DFT results

FeRuZrGe (F4̄3m) by PBE0 → calculated band gap 2.0 eV
Cd₂Hg₂S₃Se (Pmm2) by TASK → hole mass (harmonic mean over directions) 0.303 m_e
C₁₃H₁₀N₄O₅ (C2) by HISS → calculated band gap 3.2 eV
AlW₅Ti₆ (Immm), +3% uniaxial strain along [100] by PET-OMat-S (machine-learned potential) → energy relative to the unstrained cell 3.688 meV/atom, uniaxial stress, positive in tension 2.624 GPa
NaHg2GaS4 (Fmm2) by evGW0@r2SCAN → calculated band gap 1.8 eV
In₃AgZn₂Ba₆ (Immm) by optB88-vdW (remark: doubtful: it includes the strain energy of another functional's geometry) → energy of formation -0.4 eV/atom
C₉H₈ClNO₃ (P1̄), at 3 GPa by DFT (LDA) → calculated smallest direct gap 3.023 eV
SnW₄V₄ (Imm2), at 4 GPa by DFT (r2SCAN) → longest distance from Sn to its first shell of neighbours 3.260 Å, change in volume -1.736 %
NbMn2Te6 (C2/m), -0.8% biaxial strain in the (010) plane by rVV10 → lattice constant a 14.93 Å, lattice constant b 3.785 Å, lattice constant c 8.889 Å, density 6.798 g/cm³, mean distance to the nearest neighbour 2.671 Å, shortest distance from Mn to its first shell of neighbours 2.627 Å
HgCa₂O₂Br₂ (C2/m) by DFT-PBEsol → energy of formation -2.0 eV/atom
Sn₂Ru (Fm3̄m) by DFT-PBEsol → bulk modulus 118 GPa
Ni₂Ge (P6̄2m), +2% biaxial strain in the (0001) plane, other dimensions held by PET-OMat-S (machine-learned potential) → energy relative to the unstrained cell 11.56 meV/atom, mean in-plane stress, positive in tension 7.352 GPa
dolomite MgCaC₂O₆, +0.8% uniaxial strain along [11-20] by DFT (r2SCAN) → calculated smallest direct gap 6.242 eV
CrFBr₂ (Immm) by rev-vdW-DF2 (remark: doubtful) → mean electron mass 1.15 m_e
SiGe (P-4m2) by SCAN → onset of strong absorption (10 per μm) 2.232 eV, reflectance at 589 nm 42.23 %, refractive index at 589 nm 4.700, extinction coefficient at 589 nm 0.224, refractive index at 193 nm 0.971, extinction coefficient at 193 nm 2.786
Ba2CoB2O6 (R-3m) by HSEsol → net moment 0.3 μB/atom